CuAl2-type Zr₂Fe
functional: DFT (r2SCAN)
compression modulus: 102 GPa

Fe₅Co₃ (Im3̄m)
functional: DFT (r2SCAN)
compression modulus: 206 GPa

AgCuGa₂Se₄ (I4̄)
functional: DFT (r2SCAN)
compression modulus: 64 GPa

Rb₂Se₂O₇ (C2/c)
functional: DFT (r2SCAN)
compression modulus: 22 GPa

Mn₄FeGa₃ (P3̄1m)
functional: DFT (r2SCAN)
compression modulus: 101 GPa

MnAl₂Si (P6₃/mmc)
functional: DFT (r2SCAN)
compression modulus: 132 GPa

MnAl₃ (Pnma)
functional: DFT (r2SCAN)
compression modulus: 90 GPa

ZnBe₂S₃ (Fdd2)
functional: DFT (r2SCAN)
compression modulus: 90 GPa

Ta₂NiBe₁₆ (R3m)
functional: DFT (r2SCAN)
compression modulus: 156 GPa

ZnCN₂ (I4̄2d)
functional: DFT (r2SCAN)
compression modulus: 79 GPa

Sr₂CdWO₆ (P2₁/c)
functional: DFT (r2SCAN)
compression modulus: 137 GPa

BaAlGe (P6̄m2)
functional: DFT (r2SCAN)
compression modulus: 48 GPa